First-principles data

DFT (r2SCAN) run on an O vacancy with added H near the interface of amorphous Al2O3 on β-Ga2O3(-201), 1.4 Å into the amorphous Al2O3 from interface 1 (remark: one site in one model; a lower structure may be missing; the passivant doesn't stay bonded at the defect; its depth differs with its charge; not checked against measurements) finished: binding energy (positive if bound) relative to interstitial H 5.3 Å into the amorphous Al2O3 (Fermi level at the VBM of β-Ga2O3) = -0.17 eV, binding energy (positive if bound) relative to interstitial H 5.3 Å into the amorphous Al2O3 (Fermi level at mid-gap of β-Ga2O3) = -0.17 eV
DD-PBE0 on HSE06 geometries run on 4H-carborundum, Ru incorporated on the Si sublattice, 4H polytype, charge +1, spin 1/2, on the hexagonal site of Si, about C1 symmetry, nucleus: Ru with 4 C at 1.95 to 1.97 Å, part of the defect and with the most spin (remark: sensitive to the k-mesh) finished: net unpaired spin inside the atomic Voronoi polyhedron = 0.673 electrons
harmonic transition-state theory on rev-vdW-DF2 run on the reaction Ni(dmap)2* → Ni(CH3N(CH3)CH2C(CH3)O)(dmap)* + H* on Al/Ni-terminated NiAl(110) precovered with 4.9 Al(CH3) per nm², 1.64 nm² cell, dmap: 1-dimethylamino-2-propoxide (remark: this method missed its lab check on clean surfaces' barriers; the layer rearranges into a higher form than its reference, and a lower one may exist; an adsorbed state may be short-lived; the barrier may be too high, as the path starts above the reactants' lowest state) finished: 200 °C forward rate constant, log10(k/s⁻¹) = 2.9, 300 °C forward rate constant, log10(k/s⁻¹) = 4.9, 400 °C forward rate constant, log10(k/s⁻¹) = 6.2
HSE06 (partly with r2SCAN force constants) + T-matrix run on germanium-I, substitutional Nb, q = +1, off-site relaxation to a geometry resembling Nb_i + neighboring vacancy (remark: not checked against measurements; rough, as its electronic state depends on the k-points; the force constants are rough) finished: lowest resonance frequency of phonon scattering from scattering phase shifts, sharp and broad resonances alike = 1.8 THz
r2SCAN+rVV10 on rev-vdW-DF2 geometries run on bare tetragonal SrTiO3(001), SrO-ended, ordered monolayer of the phosphonic acid C8H19O3P (R-PO(OH)2 → RPO3H* + H*, R = octyl, H* on a surface anion), 1-molecule cell, 3.3 molecules/nm² (remark: not checked against measurements) finished: SAM formation energy per molecule vs the unfunctionalized surface and gas-phase precursor (negative if exothermic) = -3.67 eV
hybrid DFT (HSE06) run on β-gallium sesquioxide, O self-interstitial neighboring In incorporated on the Ga sublattice, charge -1, spin 1/2, on the Ga site with 6 O at a mean 2.00 Å, about C1 symmetry, nucleus: O with 3 Ga at 1.80 to 1.97 Å, 4.54 Å from the atom with the most spin (remark: this charge is never the stable one) finished: ¹⁷O A_iso = -8.02 MHz, axial component of the ¹⁷O hyperfine tensor, (A∥ − A_iso)/2 = -2.77 MHz, ¹⁷O quadrupole coupling constant = 6.40 MHz, η = 0.19, net unpaired spin inside the atomic Voronoi polyhedron = 0.015 electrons, s contribution to the site's PAW-sphere spin magnetisation = 0.001 electrons
DD-r2SCAN + one-dimensional multiphonon theory with HSE06 coupling run on β-Si3N4 [P63/m], C on Si's site next to Ge on Si's site, net spin 1 μB at charge -1 and 0 μB at charge -2 (remark: such values missed their lab check badly, and real capture can be far faster) finished: electron capture cross section by direct multiphonon emission at 300 K for the defect in charge state -1 = 3.4e-17 cm²
DD-r2SCAN run on C [Fd-3m], Ag on C's site, net spin 2 μB at charge +1 and 3 μB at charge 0 (remark: the spin is unsure; such values missed their lab check) finished: luminescence band width at 0 K for capture of an electron by the defect with charge +1 = 0.16 eV, emission FWHM at 0 K for hole capture in charge state 0 = 0.18 eV
PBE0-D3(BJ)//ωB97X-D3(BJ) run on reaction of InF3 with SiHCl3 to form In(SiCl3)F2 and HF in the gas phase (remark: not checked against measurements) finished: ΔH_rxn at 298 K = -14.0 kJ/mol
r2SCAN+rVV10 + transition-state theory with a kT/h prefactor run on near-interface Si dangling bond with three Si back-bonds at HfO2/Si(001), 0.6 Å into the Si from interface 1, the upper (001) face of Si against HfO2, total charge 0, reaction: Si• + NH3 → Si-NH2 + H (remark: one path at one site in one model; the bonds that change differ from those named; the released atom ends up bonded, not free; the products have a lower arrangement; not checked against measurements) finished: base-10 logarithm of the reverse rate constant (s⁻¹) including zero-point energy at 125 °C = 4.3, base-10 logarithm of the reverse rate constant (s⁻¹) including zero-point energy at 400 °C = 8.1
ωB97X-D3(BJ) run on metathesis reaction ReCl5 + SiH2I2 → ReCl4I + SiH2ClI in the gas phase finished: entropy of reaction at 298 K and 1 bar = 13.5 J/(mol K), ΣZPE(products) − ΣZPE(reactants) = 0.3 kJ/mol
transition-state theory on RPBE with PBEsol's prefactor run on single Mg adatom at a close-packed step of Rh(100) (remark: the same calculation in r2SCAN+rVV10 missed its lab check on barriers) finished: hopping rate per path for step descent at 25 °C = 0.054 s⁻¹, hopping rate per path for step descent at 100 °C = 35 s⁻¹, hopping rate per path for step descent at 250 °C = 57000 s⁻¹, hopping rate per path for step descent at 400 °C = 3.5e+06 s⁻¹
HSE06 on r2SCAN geometries run on a-Ga-Zn-O (cation ratio Ga:Zn = 5:1), O atom (bonded to 2 Ga and 1 Zn; 3.10 Å from the defect) at interstitial H (charge -1; as H on metal; nearest metals Ga at 1.6 Å, Zn at 2.2 Å, Zn at 2.8 Å, Ga at 2.9 Å and Ga at 3.0 Å) (remark: such values missed their lab check; a learned potential made the glass; usually not the lowest form at this charge) finished: ¹⁷O C_Q = 6.01 MHz
DFT (r2SCAN) run on a-In-Ga-O (cation ratio In:Ga = 1:2), In atom (with a share of the trapped electrons; neighbours O at 2.16, 2.20, 2.22 and 2.22 Å; nearest metal In at 2.87 Å; 2.96 Å from the defect) at an O vacancy holding one H (charge -1; as H on metal; the missing O was bonded to 1 In and 2 Ga; nearest metals Ga at 1.8 Å, In at 2.1 Å, Ga at 2.4 Å, In at 3.0 Å and Ga at 3.6 Å) (remark: a learned potential made the glass; it may ionize in a larger cell; metals trap two of the electrons, and in HSE06 such forms are almost never as stable as charge +1) finished: sphere-projected s population difference for the same atom (defective minus defect-free) = 0.08
r2SCAN+rVV10//rev-vdW-DF2 run on atomic I adsorbed on Ni/Si-terminated NiSi(111) precovered with 2.6 PF3 per nm², 1.16 nm² cell (remark: the same calculation in rev-vdW-DF2 missed its lab check on clean surfaces) finished: adsorption energy, with more negative values meaning stronger binding = -2.91 eV, change in adsorbate binding energy from the clean surface (positive = weakened, negative = strengthened) = 0.00 eV
HSE06 on r2SCAN geometries run on amorphous In-Ga-Zn-O (In:Ga:Zn = 3:1:1), H atom (of a hydroxyl; nearest O at 0.974 and 1.88 Å; its O has In at 2.23 Å (which has 6 O), In at 2.24 Å (6 O), Zn at 2.34 Å (6 O)) at interstitial H (charge +1; as a hydroxyl; nearest metals In at 2.4 Å, Zn at 2.5 Å, Zn at 2.6 Å, In at 2.6 Å and In at 2.6 Å) (remark: such values missed their lab check, which had only other elements; a learned potential made the glass) finished: C_Q(²H) = 0.271 MHz, quadrupole asymmetry parameter η = 0.03
DFT-PBEsol run on wurtzite AlN co-doped with Sr (4.17% of cation sites) and Ti (4.17% of cation sites), fully relaxed, one Al44Sr2Ti2N48 SQS, uniform switching through the layered hexagonal (P6_3/mmc) structure (remark: the same calculation in r2SCAN+rVV10 missed its lab check; real films switch at far lower fields) finished: intrinsic Ec from the steepest slope of the path (forward) = 25.6 MV/cm, intrinsic switching field from the maximum slope of the energy path, backward = 26.1 MV/cm
r2SCAN+rVV10 run on otherwise clean GaAs(110) surface, reaction AsH2C(CH3)3(g) + Cl* → AsHC(CH3)3* + HCl(g) (exchange with a surface group; the molecule's H atom bonds to the surface group's Cl atom, and the rest of the molecule stays on the surface) at a surface Ga atom, adjacent As-H group, surface supercell of 1.35 nm² finished: ZPE contribution to the adsorption energy of the precursor state before reaction = 0.02 eV, zero-point correction to ΔE_rxn, from the separated reactants to the separated products = -0.06 eV
hybrid DFT (HSE06) run on hexagonal gallium mononitride, Rh interstitial defect, charge +2, spin 1/2, about Cs symmetry, nucleus: Ga with 4 N at 1.94 Å, 4.19 Å from the atom with the most spin (remark: the isotropic part lacks core polarization) finished: smallest-magnitude principal value of the ⁶⁹Ga hyperfine tensor = 136 MHz, ⁶⁹Ga A-tensor eigenvalue of intermediate magnitude = 136 MHz, principal value of A(⁶⁹Ga) with the greatest magnitude = 175 MHz
HISS run on hydrogen interstitial (H_i) in a-In-Al-Zn-O with In:Al:Zn = 3:1:2, 154-atom model no. 5 (remark: a learned potential made the glass; the activation energy is too high, to judge by measurements on In-Ga-Zn oxides) finished: Em (long-range, from the deepest site), q = +1 = 1.34 eV
r2SCAN with HSE06 band edges + a hydrogenic model with r2SCAN's band mass run on Ga7AlAs8 [F-43m], Be on Al's site, an ordered alloy, in the growth that favours it most, with chemical potentials relative to the elements of -0.1 eV for Be and -0.94 eV for Al (remark: not checked against measurements) finished: formation energy (charge 0, Fermi level at VBM) = 0.48 eV
RPBE on rescaled r2SCAN geometries run on hexagonal rhenium [P6_3/mmc, hexagonal], free-standing (0001) nanofilm (thickness 4.02 nm), conduction along [11-20] at 300 K, 18 atomic planes thick (remark: not checked against measurements; a lower magnetic state may have been missed) finished: G_ball/W = 52.8 G₀/nm, specific ballistic conductance Gb/A = 1.01 ×10¹⁵ S/m², ballistic G/A as a fraction of the bulk value = 0.917, electrical conductivity normalized to the bulk value for the same constant relaxation time = 0.890
G0W0@ωB97X-D3(BJ)//ωB97X-D3(BJ) run on gaseous GaCpCl2, name: dichloro(cyclopentadienyl)gallium (remark: not checked against measurements) finished: binding energy of occupied level 14, counted from the highest, with levels of like energy grouped = 23.0 eV, binding energy of occupied level 15, counted from the highest, with levels of like energy grouped = 24.5 eV, binding energy of occupied level 16, counted from the highest, with levels of like energy grouped = 27.1 eV, binding energy of occupied level 17, counted from the highest, with levels of like energy grouped = 27.2 eV, binding energy of occupied level 18, counted from the highest, with levels of like energy grouped = 27.3 eV, binding energy of occupied level 19, counted from the highest, with levels of like energy grouped = 27.6 eV
transition-state theory on r2SCAN+rVV10 run on (-111) HfF4, ligand transfer F* + HCl → Cl* + HF, which hands Cl to a top Hf atom (originally bonded to 6 F), cell area 1.78 nm² (remark: this method missed its lab check on barriers; the barrier may be largely the molecule's release from another site; the products lie above the transition state) finished: log10 of the rate in s⁻¹ at which a free site reacts over the barrier with the gas at 1 Torr, 150 °C = 3.5, log10 of the rate in s⁻¹ at which a free site reacts over the barrier with the gas at 1 Torr, 250 °C = 3.3, log10 of the rate in s⁻¹ at which a free site reacts over the barrier with the gas at 1 Torr, 350 °C = 3.1, log10 of the rate coefficient in s⁻¹ for crossing the activation barrier from the adsorbed state, 150 °C = 8.5, log10 of the rate coefficient in s⁻¹ for crossing the activation barrier from the adsorbed state, 250 °C = 9.3, log10 of the rate coefficient in s⁻¹ for crossing the activation barrier from the adsorbed state, 350 °C = 9.9